DFT results

compound	space group	case	method	remark	result
amorphous Ga-Zn-O with Ga:Zn = 2:1	-	O atom (bonded to 2 Ga and 1 Zn; to 3 Ga and 1 Zn without the defect; 1.91 Å from the defect) at an O vacancy (charge +2; the missing O was bonded to 1 Ga and 2 Zn; nearest metals Ga at 1.9 Å, Zn at 2.9 Å, Ga at 2.9 Å, Zn at 3.0 Å and Zn at 3.1 Å)	HSE06 on r2SCAN geometries	such values missed their lab check; a learned potential made the glass	quadrupole coupling C_Q of ¹⁷O 4.09 MHz
adsorbed rhodium cluster of 5 atoms on single-layer MoTe2	-	most stable isomer not lying flat on the surface	r2SCAN+rVV10	-	shortest Rh-Rh distance within the cluster 2.44 Å; shortest distance to a surface Te atom 2.44 Å; net Bader charge on the cluster -0.70 e; net Hirshfeld spin moment on the cluster 4.2 μB; adhesion energy against the free cluster frozen in this shape (positive if bound) 7.31 eV
cubic germanium (Ge)	Fd-3m	interstitial Pd atom at an intrinsic stacking fault (ISF) on (111), defect charge of 0	HSE06 on r2SCAN geometries (VASP)	not checked against measurements; the reference site may not be converged	segregation energy (on the lowest site in the fault, negative if bound) -0.185 eV
N on O's site in amorphous In-Zn oxide (In:Zn = 1:1)	-	at an O site originally bonded to Zn at 1.96 Å, In at 2.02 Å, In at 2.14 Å, Fermi level at the conduction band minimum, against ½N2 and ½O2	r2SCAN	a learned potential made the glass; not checked against measurements, and a related check on crystals missed; one site in one model	formation energy (charge +1) 4.97 eV; formation energy (charge -1) 4.61 eV
a-HfO2 with a surface OH coverage of 6.7 per nm²	-	HfCl4 adsorbed on a full inhibitor layer of acetic acid (bound by AcOH + OH* → C2H3O2* + H2O; 6.7 per nm²), less one molecule per cell,, supercell area of 1.19 nm²	transition-state theory on HSE06-D3(BJ)//r2SCAN+rVV10	not checked against measurements; one patch of a glass that a learned potential made; with estimated vibrations	Arrhenius activation energy of molecular desorption (250 °C) 1.78 eV; log10 of the rate constant of molecular desorption in s⁻¹ (150 °C) -3.0; log10 of the rate constant of molecular desorption in s⁻¹ (250 °C) 1.1; log10 of the rate constant of molecular desorption in s⁻¹ (350 °C) 3.8
O2 adsorbed on Ru(0001) precovered with 1.3 dmbd per nm²	-	1.59 nm² cell, dmbd: 2,3-dimethylbutadiene	rev-vdW-DF2	an adsorbed state may be short-lived	shortest bond from adsorbate O to surface Ru 1.96 Å; O-O bond length within the adsorbate 1.44 Å
fcc Rh Σ5 (210)[001] symmetric tilt grain boundary with Ni segregant	-	dopant on Rh site, 6.19 dopant atoms/nm²	r2SCAN	the solute changed the boundary's structure	shortest Ni-Rh distance 2.38 Å; Bader charge of the Ni solute 0.15 e; expansion normal to the boundary, relative to the clean one -0.33 Å
a-In–Ga–Zn–O with cation ratio In:Ga:Zn = 2:1:2	-	O atom (neighbours Ga at 1.88 Å (which has 3 O), In at 2.17 Å (5 O), In at 2.18 Å (6 O), Zn at 2.44 Å (6 O); 3.19 Å from the defect) at an O vacancy holding one H (charge 0; as H on metal; the missing O was bonded to 3 In and 1 Ga; nearest metals Ga at 1.8 Å, In at 2.4 Å, In at 2.5 Å, In at 2.6 Å and Ga at 3.4 Å)	HSE06 on r2SCAN geometries	not checked against measurements; a learned potential made the glass; it may ionize in a larger cell; this form is never the stable one in HSE06	isotropic ¹⁷O hyperfine coupling -52.7 MHz; principal ¹⁷O hyperfine value (smallest in size) -41.3 MHz; principal ¹⁷O hyperfine value (middle in size) -42.0 MHz; principal ¹⁷O hyperfine value (largest in size) -74.8 MHz
Pca2_1 HfO2:Ca with 3.12% Ca on the cation sublattice and 1.56% compensating plus 1.56% uncompensated V_O on the O sublattice	-	zero external stress, single Hf31CaO62 SQS cell, concerted ferroelectric switching via tetragonal geometry	LDA	the same calculation in r2SCAN+rVV10 missed its lab check; real films switch at far lower fields	intrinsic coercive field from the path's steepest slope (forward) 14.2 MV/cm; intrinsic coercive field from the path's steepest slope (backward) 12.7 MV/cm
gaseous Mo(NtBu)F2	-	name: (tert-butylimido)difluoromolybdenum	ωB97M-V without VV10//ωB97X-D3(BJ)	-	dipole moment 3.59 D
a-TiO2 with a surface OH coverage of 4.1 per nm²	-	reaction [C5H5N]H* + Ru(EtCp)2 → [C5H5N]Ru(EtCp)* + EtCpH (Ru(EtCp)2 = bis(ethylcyclopentadienyl)ruthenium) at a full inhibitor layer of pyridine (bound by pyridine + H* → C5H6N*; 1.4 per nm²), less one molecule per cell,, supercell area of 1.46 nm²	r2SCAN+rVV10	one patch of a glass that a learned potential made	reacting H-C distance at the transition state 1.09 Å; reacting Ru-N distance at the transition state 3.12 Å; reacting N-H distance at the transition state 2.45 Å; reacting Ru-C distance at the transition state (shortest of 5) 2.18 Å; reacting Ru-C distance at the transition state (longest of 5) 2.53 Å
wurtzite GaN with 2.08% B on the cation sublattice	-	unstressed, disorder represented by a single Ga47BN48 quasirandom cell	r2SCAN	not checked against measurements	electromechanical coupling kt² 1.3 %
an O vacancy near the interface of amorphous SiO2 on amorphous InGaZnO4 (model 2)	-	5.5 Å into the amorphous InGaZnO4 from interface 2, at a site bonded to 3 Ga + 1 In, Fermi level at the VBM of amorphous InGaZnO4, against O2 molecules	r2SCAN	one site in one model; not converged with the cell's size; a lower structure may be missing; not checked against measurements	formation energy (charge +2) -0.76 eV
a-In–Ga–Zn–O with cation ratio In:Ga:Zn = 10:1:1	-	O atom (bonded to 4 In; 3.79 Å from the defect) at interstitial H (charge -1; as a hydroxyl; nearest metals In at 2.6 Å, Zn at 2.6 Å, In at 2.7 Å, In at 2.8 Å and Zn at 2.9 Å)	LAK on r2SCAN geometries	such values missed their lab check; a learned potential made the glass; it may ionize in a larger cell; metals trap two of the electrons, and in HSE06 such forms are almost never as stable as charge +1	quadrupole coupling C_Q of ¹⁷O 2.06 MHz
zero-bias MIM junction of FE Hf0.5Zr0.5O2(001) (Pca2_1) with Pt(110) on both sides	-	8 cation layers thick, ordered alloy, fcc Pt strained to match the film, abrupt interfaces, single domain, polarization relative to cubic fluorite	PBEsol with a finer k-mesh on r2SCAN+rVV10 geometries	the same calculation in r2SCAN+rVV10 missed its lab check; the electrode is strained by up to 5.7%; an electrode reconstructed; includes any change in the interface's bonding	change in the electron barrier on polarization switching (pointing away from the electrode minus toward it) -0.46 eV
[Fe(C6H4O2)(H2O)4]⁺(aq)	-	octahedral, sextet, ligand bound by 2 phenolic O; ligand, in any protonation state: catecholate	ωB97M-V/SMD//B3LYP-D4 with no outer waters	a ligand is largely a radical, so the oxidation state is only formal	Wiberg bond order from Fe to the ligand's phenolic O 0.24; lowest Wiberg bond order from Fe to water 0.15; highest Wiberg bond order from Fe to water 0.16
Ti-doped Σ13 (510)[001] symmetric tilt GB in fcc Cu	-	dopant on Cu site, 1.02 dopant atoms/nm²	r2SCAN	-	shortest Ti-Cu distance 2.66 Å; Bader charge of the Ti solute 1.43 e; expansion normal to the boundary, relative to the clean one 0.01 Å
isolated neutral Sr–Nb atom pair	-	lowest state found, positive when the dipole vector (− to +) points toward Nb	scalar-relativistic r2SCAN	-	dipole moment (0.3 Å apart) -1.12 D; dipole moment (0.35 Å apart) -1.47 D; dipole moment (0.4 Å apart) 2.39 D; dipole moment (0.45 Å apart) 0.00 D; dipole moment (0.5 Å apart) -0.32 D; dipole moment (0.6 Å apart) -0.88 D
α-AlF3(11-20)	-	reaction Al(CH3)* + F* + Al(CH3)3(g) → Al(CH3)2* + AlF(CH3)2(g) at a top Al atom (originally bonded to 5 F), 1.39 nm² cell	r2SCAN+rVV10	not checked against measurements; a state may be metastable	reaction energy of the ligand's uptake 1.30 eV
hcp Ti(0001) / C54 TiSi2(001) junction	-	layers listed bottom to top, 19:7 surface-cell match, strain up to 0.9%, close-packed rows of each crystal rotated 11° from those of the previous one, a < b < c setting	LDA + Landauer transport	the same calculation in r2SCAN missed its lab check on sharp joins of pure metals; an idealized interface; may not be converged; its magnetic state is unsure	specific resistance of one spin channel alone (spin up) 6.85 fΩ m²; specific resistance of one spin channel alone (spin down) 6.85 fΩ m²
Si-O cleavage by aqueous HF/HCl in a Si(OSiH3)2F-OSiH3 cluster representing SiO2	-	microsolvated by 3 additional H2O, c(preassociated etchant) = 1 mol/L, associative path	r2SCAN-D4/SMD//B3LYP-D4	this method missed its lab check	Gibbs energy barrier at 25 °C (largest rise from the reactants or any minimum reached first) 61.7 kJ/mol; log10 of the Eyring rate per bond in s⁻¹ (25 °C, 1 mol/L of preassociated etchant) 2.0
Cu3Au-type PdCu3	-	crystal structure from r2SCAN	PBEsol + Boltzmann transport with a constant mean free path	not checked against measurements	transverse orbital magnetoresistance Δρ/ρ (averaged over three axes, with field times mean free path at 100 T nm) 1.5 %; transverse orbital magnetoresistance Δρ/ρ (averaged over three axes, with field times mean free path at 1000 T nm) 19 %; longitudinal orbital magnetoresistance Δρ/ρ (averaged over three axes, with field times mean free path at 100 T nm) 0.23 %; longitudinal orbital magnetoresistance Δρ/ρ (averaged over three axes, with field times mean free path at 1000 T nm) 3.7 %
gas-phase dissociative electron attachment e⁻ + Hf(NMe2)3(NEtMe) → Hf(NMe2)2(NEtMe) + NMe2⁻	-	-	B2GP-PLYP-D3(BJ)//ωB97X-D3(BJ)	not checked against measurements	thermochemical threshold energy at 0 K 3.76 eV
gas-phase ion-pair formation e⁻ + SiEtCl3 → SiEtCl2⁺ + Cl⁻ + e⁻	-	-	ωB97M-V//ωB97X-D3(BJ)	not checked against measurements	thermochemical threshold energy at 0 K 8.32 eV
amorphous InGaZnO4 of low density (5.24 g/cm³)	-	Zn atom (bonded to 5 O; 2.97 Å from the defect) at interstitial H (charge -1; as a hydroxyl; nearest metals Ga at 2.6 Å, In at 2.7 Å, In at 2.7 Å, In at 2.9 Å and Zn at 3.0 Å)	r2SCAN	not checked against measurements; a learned potential made the glass; metals trap two of the electrons, and in HSE06 such forms are almost never as stable as charge +1; includes a lasting rearrangement of the glass; without the cell's charged background, about 0.2 eV higher per unit of positive charge; with the core hole its sign may differ	initial-state Zn 1s binding-energy shift (relative to its element's mean in the defect-free film) -0.27 eV; initial-state Zn 1s binding-energy shift (relative to the same atom without the defect) 0.06 eV
anatase-type TiO2 with Ti-site co-doping by 1 Zn and 2 Ta per 8 formula units	-	lowest in energy of the configurations sampled, Cm structure relaxed to zero stress, undistorted anatase axes a ≤ b	PBEsol on r2SCAN+rVV10 geometries	not checked against measurements	mean Born effective charge of Zn along a 2.63 e; mean Born effective charge of Zn along b 2.62 e; mean Born effective charge of Zn along c 2.81 e; mean Born effective charge of O along a -3.07 e; mean Born effective charge of O along b -3.06 e; mean Born effective charge of O along c -2.67 e
dissociative electron ionisation of an isolated AsI molecule (products: As, I⁺, 2 e⁻)	-	-	CCSD(T)//ωB97X-D3(BJ)	not checked against measurements	thermochemical threshold energy at 0 K 12.16 eV
α-aluminum oxide	-	Ga on the Al site, charge -1, spin 1/2, about C3 symmetry, nucleus: O with 3 Al at 1.81 to 1.92 Å, 2.26 Å from the atom with the most spin, mean of 3 alike	r2SCAN on HSE06 geometries	this charge is never the stable one; in a test radical the isotropic part was over 25% off the all-electron value	isotropic ¹⁷O hyperfine coupling a -53.7 MHz; axial ¹⁷O hyperfine coupling b (A∥ = a + 2b) -5.27 MHz
otherwise Cl-saturated Si(001)(2×1) containing rebonded SB steps	-	reaction CH3* + H* → CH4(g) (recombinative desorption) at two neighbouring rebonded atoms at a step's foot (Si-CH3 and Ge-H), surface supercell of 4.73 nm²	transition-state theory on RPBE//r2SCAN+rVV10	r2SCAN+rVV10 missed its lab check on barriers	log10 of the rate constant of crossing the barrier in s⁻¹ (400 °C) -4.4; log10 of the rate constant of crossing the barrier in s⁻¹ (600 °C) -0.3; log10 of the rate constant of crossing the barrier in s⁻¹ (800 °C) 2.3; log10 of the rate constant of crossing the barrier in s⁻¹ (1000 °C) 4.1
single W atom on unsupported pristine monolayer hexagonal BN at 2% equibiaxial tensile strain	-	transition state for permeation through the layer	r2SCAN+rVV10	the top is a crossing of two electronic states	deformation energy of the sheet 10.90 eV
monoclinic ZrO2	P21/c	Ga on Zr's site, charge -1	r2SCAN	-	distance from Ga to O (the 7th nearest O) 2.72 Å; stretching force constant between Ga and O (the 7th nearest O) -1.7 eV/Å²
OH-terminated amorphous SiO2 (4.1 OH nm⁻²)	-	band of the Si-H stretch of SiH3 bonded to O (the higher in wavenumber of 2 such; 2 modes per cell) at the reacting site after the step O-H* + SiH3(NiPr2) → O-SiH3* + HNiPr2, simulation cell of 1.5 nm²	rev-vdW-DF2	such values missed their lab check in r2SCAN+rVV10; one small patch, and a learned potential made the glass; the product may have lower forms	harmonic wavenumber (intensity-weighted mean) 2192 cm-1